Calculated properties

crystal  symmetry  method  result
NaMg(SO4)F  C2/c  HSE06  total magnetic moment per atom 0.0 μB per atom
VLi2Te2O9  #2  r2SCAN+U  maximum magnetic moment on an individual atom 0.78 μ_B; net magnetization 0.00 T; E(lowest non-FM order) − E(FM) -1 meV per magnetic atom
Ga2CoFe5  #123  r2SCAN  formation energy per atom -0.1 eV/atom
PaXeF9  P-1  r2SCAN+D4  formation energy per atom -2.5 eV/atom